DFT results

Task: estimate the DFT-HSE06 result for AgInSe2O8 [C2/m].
Answer: a 8.635 Å, length of lattice vector b 5.600 Å and c lattice constant 7.755 Å